## quartz (SiO2) (space group P3221, No. 154), H–H defect pair (H_i–H_i), net spin 1 μB at charge -1 and 0 μB at charge -2
HISS results
remark: one charge is never the lowest (negative U); the pair isn't bound at some charges
configuration coordinate displacement ΔQ for the -1/-2 transition: 4.97 amu^½ Å
largest single-atom relaxation between charge states -1 and -2: 0.86 Å

## amorphous InGaZnO4 (cooled at 270 K/ps), Ga atom (bonded to 5 O at 1.89 to 1.99 Å), defect-free, quenched sample 6
r²SCAN results
remark: such values missed their lab check; a learned potential made the glass; the sign means little, as η is near 1
C_Q (e²qQ/h) of ⁷¹Ga: -11.1 MHz
electric field gradient asymmetry parameter: 0.99

## free-standing (001) slab of antipolar orthorhombic (Pbca) Hf0.5Zr0.5O2 with 2 cation layers, indexed on a 10.0 × 5.2 × 5.1 Å cell, Hf and Zr in alternate planes, bare
r2SCAN on r2SCAN+rVV10 geometries results
remark: not checked against measurements
energy of the uncleaved crystal above the bulk monoclinic phase (space group P21/c): 41.3 meV per cation

## NiSi2, close-packed ledge of type A, with a fourfold microfacet, on (111)-oriented surfaces, fluorite structure, unreconstructed, terrace ending in a whole Si-Ni-Si layer, one layer high, from the vicinal (113) surface with terraces 5.5 Å wide, lowest-energy edge termination in PBEsol at midway chemical potentials, whose least coordinated atom is Si with 5 neighbours, stoichiometric, for the Si atom with 5 neighbours within 2.80 Å
GGA-PBEsol results
z − z_bulk (z along the outward normal of the vicinal surface): -0.11 Å
mean signed deviation of bond lengths from their bulk values: -1.9 %

## H-covered Si(001)-2×1, reaction H* + H* → H2(g) (recombinative desorption) at facing atoms of two dimer rows (Si-H and Ge-H), 2.36 nm² cell
HSE06-D3(BJ)//r2SCAN+rVV10 results
remark: not checked against measurements
reaction energy to the separated products: 2.09 eV

## W(NtBu)2(NMe2)2 adsorbed on fluorinated α-Al2O3(0001), with 15.3 bridging F per nm², coverage 0.73 per nm², intact
r2SCAN+rVV10 results
adsorption-induced deformation energy of the surface: 0.00 eV
ΔE_def of the adsorbate: 0.01 eV
interaction energy of the strained adsorbate and surface in the distortion/interaction analysis: -0.69 eV
E_ads,nl (nonlocal dispersion part of the adsorption energy): -0.61 eV

## amorphous TiO2 surface bearing 4.1 OH groups per nm², reaction O-H* + MoCl5 → O-MoCl4* + HCl at a full inhibitor layer of ethanol (bound by EtOH + OH* → C2H5O* + H2O; 4.1 per nm²), less one molecule per cell,, 1.46 nm² cell
HSE06-D3(BJ)//r2SCAN+rVV10 results
remark: not checked against measurements; one patch of a glass that a learned potential made; other bonds change too
ΔE_r for non-interacting reactants going to non-interacting products: -0.19 eV

## RuTi (space group Pm-3m, No. 221), Ru vacancy migration, self-diffusion, rich limits set by the pure elements or spontaneous vacancies, ignoring other compounds
RPBE on r2SCAN geometries results
remark: the same calculation in r2SCAN missed its lab check; an upper bound; diffusion in real samples may be far faster
diffusion activation energy at the equilibrium vacancy concentration under Ru-rich conditions: 6.46 eV
diffusion activation energy at the equilibrium vacancy concentration under Ti-rich conditions: 4.98 eV

## clean (110) surface of tungsten, tetrakis(ethylmethylamido)hafnium adsorbed on a full inhibitor layer of (dimethylamino)trimethylsilane (bound by SiMe3(NMe2) → SiC5H14N* + ½ H2; 2.0 per nm²), less one molecule per cell,, 1.48 nm² cell
transition-state theory on optB88-vdW//r2SCAN+rVV10 results
remark: not checked against measurements; with estimated vibrations
Arrhenius activation energy for molecular desorption (250 °C): 1.98 eV
common logarithm of k_des in s⁻¹ for the molecularly adsorbed species leaving intact at 150 °C: 0.5
common logarithm of k_des in s⁻¹ for the molecularly adsorbed species leaving intact at 250 °C: 5.0
common logarithm of k_des in s⁻¹ for the molecularly adsorbed species leaving intact at 350 °C: 8.1

## SiH(NMe2)3 adsorbed on fluorinated wurtzite ZnO(10-10), with 11.9 F per nm², coverage 0.75 per nm², intact
r2SCAN+rVV10 results
remark: not checked against measurements; the surface is metastable, as it has a lower form; a bond of the surface opens
adsorption energy (negative if bound): -1.60 eV

## reaction MoCpN(CO)2* → MoCpN(CO)* + CO* on Mo(110)
harmonic transition-state theory on rev-vdW-DF2 results
remark: this method missed its lab check on barriers
log10 k_f(200 °C) in s⁻¹: 2.3
log10 k_f(300 °C) in s⁻¹: 4.2
log10 k_f(400 °C) in s⁻¹: 5.6
log10 of the reverse rate coefficient in s⁻¹ per surface site at 300 °C, for unit coverages of the reacting species: 7.8

## 2H-AlN, O–vacancy defect pair (O_N–V_N), in its lowest form at each charge
HSE results
remark: not checked against measurements
minimum principal component of the elastic dipole tensor for q = 0 (positive = expansive): -6.5 eV
intermediate eigenvalue of the elastic dipole tensor in charge state 0 (positive for lattice expansion): -3.8 eV
elastic dipole tensor, max. principal value (q = 0, > 0 for expansion): 9.2 eV

## (-111) face of bare monoclinic ZrO2, ordered monolayer of the alcohol C12H26O (R-OH → RO* + H*, R = dodecyl, H* on a surface anion), 2.25 molecules per nm², 1 per cell
r2SCAN+rVV10 on rev-vdW-DF2 geometries results
remark: not checked against measurements
energy change per molecule on reaction of the gas with the uncoated surface (negative if energy is released): -2.48 eV

## freestanding 2H-MoS2 (monolayer, 2% biaxial tensile strain) with one adsorbed Au atom
HSE results
q at E_F = E_VBM + E_g/2: 0.00 e
most positive stable charge state: 1 e
lowest stable charge state: 0.00 e

## gas-phase dissociative electron attachment e⁻ + ZnMe(NEt2) → Zn(NEt2) + CH3⁻
PBE0-D3(BJ)//ωB97X-D3(BJ) results
remark: not checked against measurements
thermodynamic threshold (T = 0 K): 3.26 eV

## amorphous In-Ga-Zn oxide (In:Ga:Zn = 2:3:1), Ga atom (neighbours O at 1.84, 1.86, 1.94 and 1.96 Å; nearest metal In at 2.99 Å; 2.01 Å from the defect) at an O vacancy (charge +1; the missing O was bonded to 1 In and 2 Ga; nearest metals Ga at 1.8 Å, Ga at 2.0 Å, In at 2.3 Å, Ga at 3.4 Å and Zn at 3.6 Å)
r²SCAN results
remark: a learned potential made the glass; this form is never the stable one in HSE06
s-orbital spin population in the atom's PAW sphere: 0.010 electrons
spin-up minus spin-down p occupancy of the atom's PAW sphere: 0.016 electrons
on-site d spin population (PAW sphere): 0.008 electrons

## β-Si3N4(0001) surface with 6.0 NH2 and 6.0 NH groups per nm², surface N atom (bonded to 2 Si, and to Hf of the adsorbate; 1.4 Å below the adsorbate-free surface's top heavy atom) beside the adsorbed product of the step N-H* + HfCl4 → N-HfCl3* + HCl, coverage 0.67 per nm²
r2SCAN+rVV10 results
remark: the product may have lower forms
min. N-Si bond distance: 1.70 Å
maximum N–Si bond length: 1.71 Å
surface–adsorbate N–Hf bond length: 2.10 Å

## gaseous SiH2F, name: fluorosilyl radical
ωB97M-V without VV10//ωB97X-D3(BJ) results
dipole moment: 1.23 D

## gas-phase reaction Al(CH3)ClI → Al(CH3)I + Cl
a collision-limit estimate on ωB97M-V//PBE0-D3(BJ) with Lindemann falloff results
remark: not checked against measurements
log k upper limit (base 10, k in s⁻¹) at 300 °C and 100 Pa N2: -29.0

## freestanding HfO2 membrane with (001) faces and 6 cation layers, derived from the polar oIII polymorph (Pca2_1), polar axis c, with 2 × (O added as a peroxide) on each face per 26 Å² cell, faces named by its polarization as cut
r2SCAN+rVV10 results
remark: not checked against measurements; the film left that phase as it relaxed, and what it became depends on the search
mean bond length of peroxide O bound to 2 cations (at the polarization's negative face): 2.13 Å
mean Bader charge of peroxide O bound to 2 cations (at the polarization's negative face): -0.69 e

## gas-phase oxidative addition MoCp(CO)(NO) + HI → MoHCpI(CO)(NO)
ωB97X-D3(BJ) results
internuclear distance of the reacting I–H bond in the second reactant: 1.61 Å
Mayer bond order (MBO) of the reactive I–H bond in the second reactant: 0.99
Hirshfeld charge on I in the second reactant: -0.06 e

## the gas-phase dissociative ionization e⁻ + 1-C4F8 → CF3CF2CFCF + F⁺ + 2 e⁻, parent molecule: octafluoro-1-butene
r2SCAN-D4//ωB97X-D3(BJ) results
thermodynamic threshold (T = 0 K): 22.83 eV

## an isolated pair of neutral Ne and S atoms, lowest electronic state found, spin-unrestricted
scalar-relativistic r2SCAN results
⟨S²⟩ at 0.1 Å: 2.00
⟨S²⟩ at 0.125 Å: 2.00
⟨S²⟩ at 0.15 Å: 2.00
⟨S²⟩ at 0.2 Å: 2.00
⟨S²⟩ at 0.25 Å: 2.00
⟨S²⟩ at 0.3 Å: 2.00

## HF attack on the [BF2(OH)-OH]⁻ ion in water with cleavage of its B-O bond, 3 further explicit waters, etchant at 1 mol/L, dissociative path
r2SCAN-D4/SMD//B3LYP-D4 results
remark: this method missed its lab check; rough, as its top isn't a saddle
Gibbs free energy barrier at 25 °C (largest rise from the reactants or any preceding minimum): 55.4 kJ/mol
log10 of the Eyring rate constant per bond (s⁻¹) at 25 °C and 1 M etchant: 3.1

## diamond cubic Si (space group Fd-3m, No. 227), Ge–Zn defect pair (Ge_Si–Zn_Si), charge -1, spin 1/2, about Cs symmetry, nucleus: Ge with 3 Si at 2.38 to 2.39 Å and 1 Zn at 2.55 Å, part of the defect and with the most spin
DD-PBE0 on HSE06 geometries results
remark: sensitive to the k-mesh
atomic spin population (Voronoi partitioning): 0.264 electrons

## single adatom of Mo on Ru(0001) with one quarter of its top-layer sites taken by Sb
GGA-PBEsol results
remark: the same calculation in r2SCAN+rVV10 missed its lab check on metal adatoms; the added element's arrangement is assumed
adsorption energy referenced to the isolated gas-phase atom (negative if bound): -5.287 eV

## Pt5AgSi (space group P4/mmm)
r²SCAN results
remark: not checked against measurements
contribution of open sheets to the total Fermi surface area: 67 %
closed electron pockets, proportion of FS area: 24 %
contribution of closed hole sheets to the total Fermi surface area: 7 %

## (0001)-oriented hexagonal La2O3 with a hydroxylated surface carrying 10.0 OH sites per nm², N atom (in C6H16HfN2; bonded to 2 C and Hf; one of 2 alike) of the adsorbed product of the step O-H* + O-Hf(NEtMe)3* → (O)2Hf(NEtMe)2* + HNEtMe (earlier: Hf(NEtMe)4 binds at O-H and loses NEtMe as HNEtMe), coverage 0.83 per nm²
HSE06 ΔSCF on r2SCAN+rVV10 geometries results
remark: not checked against measurements; one of several forms of this termination; the surface is metastable, as it has a lower form; the product may have lower forms; a little less sure, as it converged slowly
change in N 1s binding energy from its value for N bonded to 2 C and one Hf in tetrakis(ethylmethylamido)hafnium(IV) vapour: -1.81 eV

## w-Ga0.75Sc0.25N:Gd with Gd at 8.33% of cation sites, stress-free, one quasi-random Ga32Sc12Gd4N48 cell, uniform polarization reversal through the layered hexagonal structure
r2SCAN+rVV10 results
spontaneous polarisation along c, taken as half the switched charge: 113.3 μC/cm2
average anion displacement relative to the cations: 1.174 Å
effective charge of an anion over its travel: -3.01 e

## gas-phase ion-pair formation e⁻ + BH3(OMe2) → BH2(OMe2)⁺ + H⁻ + e⁻
CCSD(T)//ωB97X-D3(BJ) results
remark: not checked against measurements
thermodynamic threshold (T = 0 K): 8.59 eV

## amorphous indium gallium oxide with an atomic In:Ga ratio of 2:1, O atom (neighbours Ga at 2.02 Å (which has 5 O), In at 2.05 Å (4 O), In at 2.10 Å (5 O); 2.67 Å from the defect) at an O vacancy (charge +1; the missing O was bonded to 4 In; nearest metals In at 1.9 Å, In at 2.1 Å, In at 2.3 Å, In at 2.5 Å and Ga at 3.4 Å)
r²SCAN results
remark: a learned potential made the glass; it may ionize in a larger cell; this form is never the stable one in HSE06
s-orbital spin population in the atom's PAW sphere: 0.006 electrons
spin-up minus spin-down p occupancy of the atom's PAW sphere: 0.066 electrons

## SiC (space group F-43m, No. 216), intrinsic-type stacking fault on the (111) plane, under 3% tensile strain along the plane's normal, counting the work against that constant stress
LDA on r2SCAN geometries results
electron potential-energy step across the fault, towards the cation face: 0.180 eV